DFT results

| formula | case | functional | remark | result |
|---|---|---|---|---|
| Er-substituted Pbca HfO2 (antipolar orthorhombic), Er/(all cations) = 6.25%, compensating O vacancy site fraction = 1.56% | clamped to the polar phase's (111) plane at +2% biaxial strain, in its own lowest orientation, one quasi-random Hf30Er2O63 cell | DFT-LDA | not checked against measurements | pseudocubic short-axis length 5.042 Å; intermediate-length cell edge in the pseudocubic setting 5.057 Å; largest pseudocubic lattice parameter 5.216 Å |
| pristine Ru(0001) | surface Ru atom (bonded to 9 Ru, and to O and Ru of the adsorbate; level with the adsorbate-free surface's top heavy atom) beside intact adsorbed Ru(acac)3, coverage 0.63 per nm² | r2SCAN ΔSCF on r2SCAN+rVV10 geometries | its lab check passed, but had no case like this; partly dissociated, with a bond stretched by over 18% | Ru 3d5/2 BE (vs. E_F, one-point calibration to experiment) 279.91 eV; binding energy offset of the ruthenium 3d5/2 photoemission peak from the substrate's own peak -0.09 eV; initial-state contribution to the Ru 3d5/2 core-level shift relative to the substrate peak -0.02 eV; Ru 3d5/2 core-level shift from the substrate line (final-state part only) -0.07 eV |
| bare zinc-blende ZnS(110) | C atom (bonded to 3 H and C) of intact adsorbed EtSH, coverage 0.82 per nm² | r2SCAN+rVV10 | - | C-H bond distance 1.09 Å; C–C bond length 1.51 Å; height relative to the topmost heavy atom of the surface before adsorption 3.4 Å |
| one Ir adatom on strained Ti(0001) (ε_xx = ε_yy = +3%) | - | transition-state theory on PBEsol | not checked against measurements; the prefactor is assumed, and may be tenfold off | site-exchange rate per path with a top-layer atom, 25 °C 0.00085 s⁻¹ |
| GeSe2 glass | reaction Se-Se + H2 → Se-H + H-Se of one molecule with one Se-Se bond, mean over 2 typical bonds | r2SCAN on r2SCAN+rVV10 geometries | the same calculation in r2SCAN+rVV10 missed its lab check on reaction energies; a learned potential made the glass | energy change on reaction, starting from the free gas and the gas-free glass (negative when favoured) 0.10 eV |
| hydroxylated monoclinic HfO2(-111), with 2.3 terminal OH and 2.3 bridging OH per nm² | surface O atom (bonded to 2 Hf, and to Si of the adsorbate; 0.6 Å below the adsorbate-free surface's top heavy atom) beside reacted SiI4 (split into I3Si (on Hf and O) and I (on Hf)), coverage 0.76 per nm² | PBEsol ΔSCF on r2SCAN+rVV10 geometries | its lab check passed, but had no case like this; other products may be lower | O 1s binding energy (referenced to the vacuum level of the adsorbate-free surface, calibrated to one measured line) 536.59 eV; binding energy offset of the oxygen 1s photoemission peak from the substrate's own peak 1.24 eV |
| reaction Rh(CH2CHCHCH2)(Cp)* → Rh(cyclo[CCHCHCHCH])(CH2CHCHCH2)* + H* on Rh(211) precovered with 7.9 NH per nm² | 1.78 nm² cell | harmonic transition-state theory on rev-vdW-DF2 | this method missed its lab check on clean surfaces' barriers; may be too fast, as any rise to the separated fragments isn't counted | log₁₀ of the forward rate constant k_f (s⁻¹) at 200 °C 5.1; log₁₀ of the forward rate constant k_f (s⁻¹) at 300 °C 6.2; log₁₀ of the forward rate constant k_f (s⁻¹) at 400 °C 7.0; base-10 logarithm of the reaction probability per incident gas molecule at 300 °C, if not blocked by the layer -3.3 |
| AlN(10-10), with one NH2 on each top Al and one H on each top N | band of the Al-N stretch of NH2 bonded to Al (mixed with the motion of the slab's own bonds; the lower in wavenumber of 2 such; 5 modes per cell) at the reacting site before the step N-H* + MoO2Cl2 → N-MoO2Cl* + HCl, 0.9 nm² cell | r2SCAN+rVV10 | - | intensity-weighted average harmonic wavenumber 718 cm-1; harmonic vibrational frequency upon H-to-D isotopic substitution 693 cm-1 |